DFT results

With DFT-LDA, we obtain for a Se-for-Al substitution (Se_Al) in 2H-AlCuO2 (1 in every 8 substituted) (remark: doubtful: it includes the strain energy of another functional's geometry) a substitutional energy of 10.10 eV.
Calculations on Fe substituting for Pd (site 3 of 4) in Pd9NiIn2 (P4/mmm) (1 in 18) with MACE-MPA-0 (machine-learned potential) yield a substitutional energy of 0.64 eV.
Calculations on Zn substituting for Ga (site 2 of 3) in Ca2Pd3AuGa4 (C222) (1 in 12) with PET-MAD-S 1.6 (machine-learned potential) yield a substitutional energy of 0.25 eV.
With r²SCAN+D3(BJ)-ATM, we obtain for a Bi-for-Te substitution (Bi_Te) (site 5 of 6) in Cd3Te8Zn5 (Pmm2) (1 in every 16 substituted) (remark: doubtful) a substitutional energy of 1.96 eV.
With GGA-PBEsol, we obtain for Sn substituting for Si in HfGe2Si3N8 (R-3m) (1 in 6) (remark: doubtful: two programs disagree under PBEsol) a substitutional energy of 3.76 eV.
With GGA-PBEsol, we obtain for a La-for-Y substitution (La_Y) in CaIn6Y (P4/mmm) (1 in every 4 substituted) a substitutional energy of -0.09 eV.
Calculations on a Ni-for-Pt substitution (Ni_Pt) (14-fold site) in Mg4Pt3 (R-3m) (1 in every 12 substituted) with HSE06 hybrid DFT yield a substitutional energy of 1.52 eV.
Calculations on a Ga-for-Ti substitution (Ga_Ti) in CaSb2Ti (R-3m) (1 in every 7 substituted) with r2SCAN meta-GGA yield a substitutional energy of 2.01 eV.
With MACE-MPA-0 (machine-learned potential), we obtain for a N-for-O substitution (N_O) in Cu3F4H2O2 (P21/c) (1 in every 8 substituted) (remark: not the ground state) a substitutional energy of 3.32 eV.
With GGA-PBEsol, we obtain for a Cu-for-Pt substitution (Cu_Pt) (4-fold site) in MnPt3Si4Sr2 (C222) (1 in every 9 substituted) a substitutional energy of 1.58 eV.
With vdW-DF-cx, we obtain for a Ta-for-Ge substitution (Ta_Ge) in monoclinic Ge2In2O7 (1 in every 8 substituted) (remark: doubtful: it includes the strain energy of another functional's geometry) a substitutional energy of -3.94 eV.
Calculations on Bi substituting for Si (site 4 of 5) in Si5C7 (Pmm2) (1 in 20) with HSE06 hybrid DFT (remark: doubtful: it includes the strain energy of another functional's geometry) yield a substitutional energy of 7.39 eV.
With r²SCAN+D3(BJ), we obtain for Ga substituting for Al in TaCu2Al (P4mm) (1 in 8) a substitutional energy of 0.28 eV.
Calculations on a C-for-O substitution (C_O) in OSc3Sn (Pm-3m) (1 in every 8 substituted) with HSE06 hybrid DFT yield a substitutional energy of 2.94 eV.
With BEEF-vdW, we obtain for an Al-for-Zn substitution (Al_Zn) in MnNi3Zn2 (P4/mmm) (1 in every 8 substituted) (remark: doubtful: it includes the strain energy of another functional's geometry) a substitutional energy of -0.85 eV.
With MACE-MPA-0 (machine-learned potential), we obtain for Ga substituting for Fe in Zr3FeN (Cmcm) (1 in 6) a substitutional energy of -0.66 eV.
With GGA-PBEsol, we obtain for a Ni-for-Mn substitution (Ni_Mn) in Co3Fe3MnPt (P4mm) (1 in every 4 substituted) (remark: not the ground state) a substitutional energy of -0.16 eV.
With TPSS, we obtain for As substituting for P in MgNiP (P63/mmc) (1 in 8) (remark: doubtful: it includes the strain energy of another functional's geometry) a substitutional energy of 0.52 eV.
With HSE06 hybrid DFT, we obtain for Sn substituting for Si (3-fold site) in La2CuSi2 (C2/m) (1 in 12) a substitutional energy of 0.24 eV.
With PET-OMat-S (machine-learned potential), we obtain for an Ag-for-Pd substitution (Ag_Pd) (site 3 of 5) in Au3BiPd12 (P4/mmm) (1 in every 24 substituted) a substitutional energy of -0.08 eV.
With HSE06 hybrid DFT, we obtain for a Se-for-Te substitution (Se_Te) in SbSc2Te (P4/mmm) (1 in every 8 substituted) (remark: doubtful: it includes the strain energy of another functional's geometry) a substitutional energy of -0.92 eV.
Calculations on an Ag-for-Pd substitution (Ag_Pd) in A15 PdV3 (1 in every 8 substituted) with r²SCAN+SOC (remark: doubtful: it includes the strain energy of another functional's geometry) yield a substitutional energy of 1.74 eV.
Calculations on a Bi-for-Sb substitution (Bi_Sb) in O6SbScSr2 (C2/m) (1 in every 4 substituted) with optB88-vdW (remark: doubtful: it includes the strain energy of another functional's geometry) yield a substitutional energy of 2.91 eV.
With GGA-PBEsol, we obtain for a Cu-for-Sn substitution (Cu_Sn) in rock-salt SeSn (Fm-3m) (1 in every 16 substituted) (remark: doubtful) a substitutional energy of 0.94 eV.